When V2Ga3Si (space group Fdd2) is calculated with r2SCAN meta-GGA, the mean bond length at the Si site for 8-fold coordination is 2.746 Å.
When an indium dopant on a titanium site (In_{Ti}) in delta′-Ti2N (space group I41/amd) (1 in 20) is calculated with PET-OMat-S (machine-learned potential), the energy of substitution is 3.5 eV.